Calculated properties

indium gallium zinc oxide (InGaZnO4) in P2/m, #10, N–Si defect pair (N_O–Si_Ga), Ga and Zn ordered in rows, charge +1, C1 symmetry, local vibrational mode: the 2nd highest of 4, shared by the defect's N and Si; HSE06 at r2SCAN's lattice (remark: its lab check passed, but had no case like this); harmonic wavenumber: 846 cm^-1
Si0.5Ge0.5(100)-(2×1) with one H per dimer atom, etch step F2(g) → 2 F (together on the site's own Si), with the surface's Ge-Si and Si-H parted (the first reaction of F2 near the Si-Ge dimer bond of (*Ge)2(*GeH)SiH), starting geometry around one Ge atom: Ge-H bond of 1.54 Å, Ge-Si bonds of 2.40, 2.41 and 2.44 Å, in a cell of 1.22 nm²; rev-vdW-DF2//r2SCAN+rVV10 (remark: not checked against measurements; one random arrangement of the alloy; other bonds change too); reaction energy relative to the separated reactants: -6.97 eV
amorphous multicomponent oxide with In, Ga and Zn cations in a mole ratio of 2:1:3, O atom (bonded to 1 In and 3 Zn; 3.27 Å from the defect) at an O vacancy holding one H (charge -1; as H on metal; the missing O was bonded to 1 In and 2 Zn; nearest metals Zn at 1.9 Å, Zn at 2.2 Å, In at 2.4 Å, In at 2.8 Å and Zn at 3.1 Å); LAK on r2SCAN geometries (remark: such values missed their lab check; a learned potential made the glass; it may ionize in a larger cell; metals trap two of the electrons, and in HSE06 such forms are almost never as stable as charge +1); ¹⁷O QCC (C_Q): -1.55 MHz
zinc-blende gallium monoarsenide, Au-for-Ga substitution, defect charge -2, conc. 1E20 cm-3, temp. 300 K, relaxation-time approx., w/o free-carrier scattering; HSE06 (partly with r2SCAN force constants) + T-matrix and Boltzmann transport (remark: the same calculation in r2SCAN missed its lab check on dopants that give free carriers; the defect's scattering is probably a little low; from a small supercell, whose images affect the defect strongly); upper cutoff frequency for 50% of the cumulative phonon thermal conductivity: 2.1 THz; phonon mean free path at 50% cumulative thermal conductivity: 96 nm
gas-phase dissociative electron attachment e⁻ + SnF4(py) → SnF3(py)⁻ (as loosely held pieces) + F, py: pyridine; r2SCAN-D4//ωB97X-D3(BJ) (remark: not checked against measurements); 0 K thermochemical limit for the reaction: 1.36 eV
otherwise H-covered 4H-SiC(000-1) with bilayer steps, reaction SiHCl3(g) → SiHCl2* + Cl* (dissociative adsorption) at two neighbouring atoms of a step's edge (bare Si and bare Si), 2.62 nm² cell; HSE06-D3(BJ)//r2SCAN+rVV10 (remark: r2SCAN+rVV10 missed its lab check on barriers; a lower path may exist; a spin crossing wasn't calculated; its electronic state is in doubt); Ea from the adsorbed state: 0.28 eV; reverse reaction barrier: 3.31 eV; energetic span of the reaction path (largest rise from any state to a later one): 0.28 eV
Nb adatom on the Al-terminated (103) surface of tetragonal Al3Nb (Strukturbericht D0_22), ideal surface with the energetically preferred termination; GGA-PBEsol (remark: the same calculation in r2SCAN missed its lab check on pure metals' adatoms; its lowest form is Nb on Al's site plus Al adatom; a lower path may exist; uses lower magnetic states in which it wasn't relaxed; this ideal face wouldn't be stable in equilibrium); energy barrier to migration at right angles to [010]: 2.03 eV; Q⊥ (E_f + Em) for diffusion perpendicular to [010], stoichiometric crystal at 300 °C: 3.41 eV; ΔE_mig (⊥ [010], relative to lowest metastable state on path): 1.94 eV; transition-state energy relative to the unreconstructed defect for migration perpendicular to [010]: 1.65 eV
bixbyite diindium trioxide in Ia-3, #206, F–Mg defect pair (F_O–Mg_In), charge +1, spin 1/2, on the In site with 6 O at a mean 2.18 Å, about C1 symmetry, nucleus: In with 6 O at 2.14 to 2.19 Å, 2.19 Å from the atom with the most spin; PBEsol on HSE06 geometries; e²Qq/h of ¹¹⁵In: -88.8 MHz; N↑ − N↓ in the atom's Voronoi cell: -0.007 electrons